Simulation summary

| crystal | symmetry | method | shear modulus [GPa] | Young's modulus [GPa] | lab value |
|---|---|---|---|---|---|
| AgSn2Sb3 | Cc | r²SCAN+rVV10 | 18 | 47 | - |
| ScRh3Ga2 | Cmmm | r²SCAN | 75 | 198 | - |
| B2 TiOs | Pm-3m | r²SCAN | 147 | 372 | - |
| MgSnAsP | Cc | r²SCAN | 27 | 71 | - |
| MgZnCl4 | P21/c | r²SCAN | 12 | 29 | - |
| SmPt2B2C | I4/mmm | r²SCAN | 90 | 238 | - |
| ZrW2N4 | Cc | r²SCAN | 133 | 343 | - |
| ScSiS3 | P-31m | r²SCAN+rVV10 | 21 | 52 | - |
| Ta2VB3O12 | I41/amd | r²SCAN | 165 | 415 | - |
| Zr3AlC | Cmcm | r²SCAN | 94 | 229 | - |
| InGa2S3 | Pnnm | r²SCAN+rVV10 | 22 | 54 | - |
| magnesium orthosilicate | Cmc21 | r²SCAN | 103 | 261 | Mg2SiO4 (gamma): shear modulus 119 GPa; Mg2SiO4 (orthorhombic, Pnma): Young's modulus 201 GPa (polycrystal, 293 K, isotropic average from single-crystal data) |
| TaNb2VIr4Ge4 | Pmm2 | r²SCAN | 81 | 216 | - |
| Si2TeS | P1 | r²SCAN+rVV10 | 18 | 44 | - |
| ReRuOs | Cmcm | r²SCAN | 239 | 596 | - |
| Zr3Al2SiN | Fd-3m | r²SCAN | 92 | 229 | - |